First-principles data

intermetallic Mn3FeAl4 [No. 123] by MACE-MPA-0 (machine-learned potential) => formation energy -0.3 eV/atom
intermetallic Au3Cu [No. 59] by DFT-LDA => computed bandgap 0.0 eV; vs experimental value: Au3Cu (ordered L1_2, Pm-3m): band gap = 0 eV (metallic, no gap)
C4H4GaI3N2 [No. 2] by HSE06+D3(BJ) => computed E_g^dir 3.361 eV
intermetallic FeRh4AuGa2 [No. 123] by DFT-LDA => elastic tensor component C13 222.9 GPa, elastic tensor component C33 283.1 GPa, elastic tensor component C44 113.5 GPa, maximum local spin moment 2.964 Bohr magnetons, magnetocrystalline anisotropy energy E_MCA (positive favors an easy axis) 0.094 meV per atom, K_MCA (> 0 for an easy axis) 1.115 MJ/m³
MgLaPO [No. 166] by MACE-MPA-0 (machine-learned potential) => lowest zone-center optical phonon frequency (negative if imaginary) 79.19 cm^-1
PdPt2LaCa2Ge3 [No. 38] by DFT (r2SCAN) => formation energy -0.9 eV/atom
YSiO [No. 166] by MS1 => average electron effective mass 0.81 m₀
rubidium cobalt hydride Rb3CoH6 [No. 225], +2.4% (111) biaxial strain, out-of-plane dimension fixed by DFT (PBEsol) => strong-absorption onset (α = 10 μm⁻¹) 3.707 eV, R at 589 nm 12.18 %, refractive index n (λ = 589 nm) 2.072, optical extinction coefficient at a wavelength of 589 nm 0.005, refractive index n (λ = 193 nm) 1.318, optical extinction coefficient at a wavelength of 193 nm 0.803